DFT results

| compound | symmetry | method | result |
|---|---|---|---|
| monoclinic Hf2Nb2CoNiGe4 | Cm, #8 | r²SCAN | mean distance from Ni to its 4 nearest neighbours 2.335 Å; mean distance from Co to its 4 nearest neighbours 2.323 Å |
| orthorhombic Ca3Pt3Ni2PdGe6 | F222, #22 | GGA-PBEsol | mean distance from Ni to its 4 nearest neighbours 2.385 Å |
| monoclinic NbW3Co2Ni2Ge4 | Pm, #6 | r²SCAN | mean distance from Ni to its 4 nearest neighbours 2.322 Å; mean distance from Co to its 4 nearest neighbours 2.326 Å |